DFT results

Within PBEsol, ZnCu2Au (No. 123) (remark: without LO-TO splitting) is found to have a top zone-centre optical mode of 213 cm^-1.

Ruddlesden–Popper TiLaNaO4 was studied in r2SCAN+D3(BJ) (remark: without LO-TO splitting), where its top zone-centre optical mode equals 923 cm^-1.